DFT results

compound	symmetry	case	theory	remark	surface energy [J/m^2]
MgCdSTe	P3m1	(11-20)-oriented surface, film 8.6 angstroms in thickness	PBEsol	-	0.28
NaSnS2 (sodium tin sulfide)	R-3m	(11-20)-oriented surface, film 3.8 angstroms in thickness	PBE	doubtful: it includes the strain energy of another functional's geometry	0.34
AuCd-type MoIr	-	(100)-oriented surface, film 8.9 angstroms in thickness	PBE	-	2.50
MgZn3O4 (magnesium zinc oxide)	Amm2	(010)-oriented surface, film 4.0 angstroms in thickness	rigid-ion Morse (force field)	-	3.05
HfTa2C3 (hafnium tantalum carbide)	Immm	(001)-oriented surface, film 9.6 angstroms in thickness	r²SCAN+rVV10	doubtful: it includes the strain energy of another functional's geometry	4.18
B1 GeC	-	(001)-oriented surface, film 8.7 angstroms in thickness	revPBE	doubtful: it includes the strain energy of another functional's geometry	0.42
W2MoSi6 (tungsten molybdenum silicide)	C222	(001)-oriented surface, film 6.6 angstroms in thickness	SevenNet-0 (machine-learned potential)	-	1.27
SnGeO4	I41md	(110) surface, 6.9 Å film	PBE	doubtful: it includes the strain energy of another functional's geometry	0.78